Within HSE06, tin oxide (SnO) (Pmn2$_1$) is found to have a calculated least direct gap of 2.77 eV and a calculated band gap with spin-orbit coupling of 2.00 eV. Experiment gives SnO (P4/nmm) a smallest direct gap of 2.5 eV and a band gap of 0.7 eV.
Cu$_2$Al$_2$SeS$_3$ (C2) was studied in r²SCAN, where its density equals 3.87 g/cm³, its energy above competing phases equals 5 meV/atom and its cohesive energy equals 4.21 eV/atom.
Within r²SCAN, manganese ruthenium silicide (MnRu$_6$Si$_5$) (P$\bar{3}$m1) is found to have a formation energy of -0.64 eV/atom.
Within HSE06, NaBaAlH6 (F-43m) is found to have a calculated band gap of 3.80 eV.